First-principles data

## CsCl-type CsI in Pm-3m
r2SCANh results
remark: of the electrons alone, at long wavelengths
refractive index: 1.74
birefringence: 0.000
measured: refractive index 1.79 (emission peak 550 nm)